Calculated properties

Crystal & Symmetry & System & Theory & Remark & Result \\
\hline
Pt diffusion along the Σ11 (113)[1-10] symmetric tilt grain boundary in fcc Ir & - & - & DFT-r2SCAN & this method missed its lab check & E$_m$(Pt_Ir–V_Ir) along [1-10] 1.37 eV; E$_m$(Pt_Ir–V_Ir) along [33-2] 2.44 eV \\
InF$_3$ (01-12) & - & ligand transfer F* + HBr → Br* + HF, which hands Br to a top In atom (originally bonded to 6 F), in-plane supercell area: 1.17 nm2 & RPBE//r2SCAN+rVV10 & r2SCAN+rVV10 missed its lab check on barriers & activation energy E$_a$, referenced to the adsorbed state 0.07 eV; transition state energy with respect to the separated reactants 0.19 eV; activation energy of the reverse reaction, measured from the adsorbed products 0.86 eV \\
gaseous Hf(vinyl)(NMe2)3 & - & name: tris(dimethylamido)(vinyl)hafnium & PBE0-D3(BJ)//ωB97X-D3(BJ) & not checked against measurements & vertical ionisation energy (VIE) 7.46 eV; adiabatic ionization energy (AIE) 6.94 eV \\
unsupported 6-cation-layer Hf$_{0.5}$Zr$_{0.5}$O$_2$ (001) slab cleaved from the tetragonal P42/nmc phase & - & Miller indices referred to a 3.6 × 3.6 × 5.2 Å cell, alternating Hf and Zr planes, 1 O each replaced by 2 Cl per surface per 26 Å² cell & one-shot HSE06 on r2SCAN+rVV10 orbitals and geometries & not checked against measurements; it may have no barrier to the lower form; only metastable; the k-mesh can miss a band edge & mean electron affinity χ of the two faces, referenced to the bulk conduction band minimum 3.96 eV \\
Nb & Im-3m & interstitial-interstitial H–O complex, 108-atom host supercell & PBEsol on rescaled r2SCAN geometries & not checked against measurements; only an order of magnitude, with no vibrational entropy & log₁₀ K$_{pair}$ at 100 °C (dilute-limit equilibrium ratio of pair concentration to the product of isolated-solute concentrations, all per host atom) 1.1; log₁₀ K$_{pair}$ at 400 °C (dilute-limit equilibrium ratio of pair concentration to the product of isolated-solute concentrations, all per host atom) 0.9 \\
non-crystalline In–Ga–Zn oxide with [In]:[Ga]:[Zn] = 4:1:1 & - & Zn atom (neighbours O at 1.83, 1.96 and 2.04 Å; nearest metal Ga at 2.67 Å; 1.85 Å from the defect) at an O vacancy (charge +1; the missing O was bonded to 2 In, 1 Ga and 1 Zn; nearest metals Zn at 1.9 Å, Ga at 2.0 Å, In at 2.5 Å, In at 2.7 Å and Ga at 3.2 Å) & HSE06 on r2SCAN geometries & not checked against measurements; a learned potential made the glass; the structure isn't a minimum in HSE06; the isotropic part lacks core polarization; this form is never the stable one in HSE06 & ⁶⁷Zn isotropic hyperfine parameter A$_{iso}$ 111 MHz; ⁶⁷Zn HFC tensor principal value of least magnitude 97.0 MHz; intermediate-magnitude principal value of the ⁶⁷Zn hyperfine tensor 104 MHz; ⁶⁷Zn hyperfine principal value (largest in magnitude) 131 MHz \\
Ge$_4$Se$_3$S & P-1 & K-on-Ge substitution, an ordered alloy, on the 2i site with 1 S + 2 Se neighbours at a mean 2.53 Å, with chemical potentials relative to the elements of 0 eV for K and 0 eV for Ge & r2SCAN+rVV10 with HSE06 band edges + a hydrogenic model with r2SCAN's band mass & not checked against measurements & ΔE$_f$(q = 0) with the Fermi energy at the VBM -1.33 eV \\
outward hopping of atomic fluorine at Si-terminated tetragonal MoSi$_2$(112) & - & least strongly bound atom of the F adlayer (9.7 nm⁻², 8 per cell), from its lowest-energy site within 2.15 Å below the surface to its lowest-energy adsorption site, other adatoms remaining on the surface & RPBE + harmonic transition-state theory on rescaled rev-vdW-DF2 geometries and vibrations & not checked against measurements; a whole plane shifted sideways, so it may depend on the slab's size; a lower route may have been missed; rough, as the saddle is mainly a motion of other atoms & log₁₀ rate constant (s⁻¹) at 200 °C 6.8; log₁₀ rate constant (s⁻¹) at 300 °C 7.9; log₁₀ rate constant (s⁻¹) at 400 °C 8.7 \\
WSi$_2$ & I4/mmm & V_W–Cl complex, Cl in 5-fold Si coordination & DFT-r2SCAN & - & lowest of the three local vibrational mode energies of Cl (host atoms fixed) 29 meV; second-lowest of the three local vibrational mode energies of Cl (host atoms fixed) 29 meV; highest Cl vibrational frequency ħω in the rigid-lattice approximation 50 meV \\
vacancy-compensated Er-doped Pca2₁ Hf$_{0.5}$Zr$_{0.5}$O$_2$, Er on 6.25% of cation sites and vacancies on 1.56% of O sites & - & (111) film biaxially strained by +2%, one Hf$_{15}$Zr$_{15}$Er$_2$O$_{63}$ SQS, P reversal in 32 f.u., lowest path found, path unconstrained & DFT-r2SCAN & not checked against measurements & activation barrier for ferroelectric switching 19.2 meV per formula unit \\
H-free amorphous silicon oxycarbide with 9 at.% C (Si$_{42}$C$_{10}$O$_{64}$ model) & - & reaction Si-C + HBr → Si-Br + H-C of one molecule with one Si-C bond, site-averaged over 3 representative bonds & r2SCAN+rVV10 & this method missed its lab check on reaction energies; the glass is a bond-switching model & energy of reaction from the separated gas molecule and glass, negative when energetically favored 1.16 eV \\
amorphous indium gallium oxide with an atomic In:Ga ratio of 3:1 & - & O atom (bonded to 2 In and 1 Ga; 3.14 Å from the defect) at an O vacancy (charge +2; the missing O was bonded to 3 In; nearest metals In at 2.4 Å, In at 2.6 Å, In at 2.8 Å, In at 2.8 Å and Ga at 2.9 Å) & HSE06 on r2SCAN geometries & such values missed their lab check; a learned potential made the glass & ¹⁷O quadrupole coupling constant (C_Q) 6.54 MHz \\
zinc-blende CdTe & F-43m & H in an interstitial position next to H in an interstitial position, charge 0, D2d symmetry, local vibrational mode: the 2nd highest of 5, mainly a rattling of the whole H2 molecule, 2-fold degenerate & HSE06 at r2SCAN's lattice & - & harmonic wavenumber for a supercell of 64 lattice sites with single-k-point sampling 499 cm-1 \\
formation of [Zn(NH$_2$OH)$_3$(H$_2$O)$_3$]²⁺ from [Zn(NH$_2$OH)$_2$(H$_2$O)$_4$]²⁺ and NH$_2$OH in aqueous solution with release of H$_2$O & - & ligand, in any protonation state: hydroxylamine & DLPNO-CCSD(T)/CBS//B3LYP-D4 plus ωB97M-V/SMD solvation with no outer waters & the same calculation in ωB97M-V/SMD missed its lab check; the method's mean absolute error on like measurements is 9.5 log units; a structure keeps a stray imaginary mode & log₁₀ K$_{bind}$ (25 °C) 1.7 \\
regular Al-Sn bond near the interface of amorphous Al$_2$O$_3$ on SnO(001) & - & 0.7 Å into the SnO from interface 1, total charge 0, reaction: Al-Sn + HF → Al-F + H-Sn & HSE06+D3(BJ) & one path at one site in one model; may include a change elsewhere in the stack; the end differs between HSE06 and r2SCAN; not checked against measurements & ΔE$_{FS}$ vs. neutral site + HF(g) -0.69 eV \\
monoclinic HfO$_2$ (P21/c) with compensating vacancies on 3.12% of the O sites and 12.5 cat.% La successively filling adjacent cation planes perpendicular to the b axis of the polar phase & - & fully relaxed Hf$_{28}$La$_4$O$_{62}$ supercell & r2SCAN+rVV10 & - & average Z*$_{Born}$(La) 4.26 e; average Z*$_{Born}$(Hf) 5.11 e; average Z*$_{Born}$(O) -2.58 e \\
gaseous NiOCl & - & name: chlorooxonickel & G0W0@ωB97X-D3(BJ)//ωB97X-D3(BJ) & not checked against measurements & ionisation energy of occupied level 7, counted from the highest, degenerate levels grouped 13.0 eV; ionisation energy of occupied level 8, counted from the highest, degenerate levels grouped 13.2 eV; ionisation energy of occupied level 9, counted from the highest, degenerate levels grouped 13.4 eV; ionisation energy of occupied level 10, counted from the highest, degenerate levels grouped 13.6 eV; ionisation energy of occupied level 11, counted from the highest, degenerate levels grouped 13.7 eV; ionisation energy of occupied level 12, counted from the highest, degenerate levels grouped 14.6 eV \\
the gas-phase oxidative addition IrCl3 + CH3CH2I → Ir(C2H5)Cl3I & - & - & ωB97M-V//ωB97X-D3(BJ) & this method missed its lab check on transition metals' reaction enthalpies; strong spin-orbit coupling is left out; the path may end in a higher isomer of the product & 298 K reaction enthalpy -79.8 kJ/mol; Gibbs free energy of reaction at 100 °C and 1 bar -6.3 kJ/mol; Gibbs free energy of reaction at 200 °C and 1 bar 13.5 kJ/mol; Gibbs free energy of reaction at 300 °C and 1 bar 33.0 kJ/mol; Gibbs free energy of reaction at 400 °C and 1 bar 52.3 kJ/mol \\
beta-SiC & - & interstitial Si, 3C polytype, charge +2, spin 1, about C3v symmetry, nucleus: Si with 4 C at 1.83 Å and 6 Si at 2.38 to 2.40 Å, part of the defect and with the most spin & DD-PBE0 on HSE06 geometries & the ground state is unsure; the cell is far too small for this state & net spin within the atom's Voronoi cell 0.057 electrons \\
α-cristobalite SiO$_2$(101) slab bearing 4.9 single silanols (≡Si-OH) per square nanometer of surface & - & band of the O-H stretch of weakly hydrogen-bonded OH bonded to Si (one mode per cell) at the reacting site after the step Si-O-H* + HfCl4 → Si-O-HfCl3* + HCl (earlier: SiCl4 binds at O-H and loses Cl as HCl, then H2O replaces the grafted group's Cl with OH, releasing HCl (three times)), slab model with a cell area of 1.6 nm² & DFT-PBEsol & not checked against measurements; the product may have lower forms; rough, from few k-points & in-plane IR intensity per cell (x + y) 930 km/mol \\
baddeleyite-type HfO$_2$ & - & C-on-O substitution next to a La-on-Hf substitution, charge +3, at a 3-fold site of O, C1 symmetry, atom: the defect's C, with 2 O and 2 Hf as neighbours & DFT-r2SCAN & - & on-site IFC along the stiffest principal axis (rest of the lattice fixed) 52.0 eV/Å²; intermediate principal value of the onsite force-constant tensor Φ$_{ii}$ (all other atoms clamped) 44.0 eV/Å²; lowest eigenvalue of the single-atom Hessian (all other atoms frozen) 11.8 eV/Å² \\
free-standing HfO$_2$ slab (parent phase: monoclinic P21/c, orientation: (-111), cation layers: 6) & - & 2 × H$_2$O on each surface, 2 Gd replacing Hf with 1 O vacancy per 44 Å², dopants in the midplane layers & r2SCAN+rVV10 & not checked against measurements; sensitive to the arrangement of H; the k-mesh can miss a band edge; 4f levels left out & depth of the valence band maximum below the higher of the two surface vacuum levels 6.58 eV; ionisation energy on the lower-vacuum-level side 6.02 eV; E$_{EA}$ on the high-vacuum-level side of the film 2.60 eV; EA (lower-vacuum-level face) 2.03 eV; calculated energy band gap (counting any surface states) 3.99 eV \\
F_O defect in a-Ga-Zn-O (Ga/Zn = 1/2) & - & site mean & DFT-r2SCAN & a learned potential made the glass; not checked against measurements; a lower hop is often missed; one hop doesn't show how mobile it is; the sites that gave a value needn't be typical & lowest single-jump migration energy of F (charge +1) 1.66 eV \\
F on O's site in amorphous In-Zn oxide (In:Zn = 1:3) & - & - & DFT-r2SCAN & a learned potential made the glass; not checked against measurements; some sites trap no further electrons; some of its traps are shallow in r2SCAN, and may ionise in a larger cell & standard deviation among sites of the thermodynamic charge transition level (+1/-1) 0.38 eV \\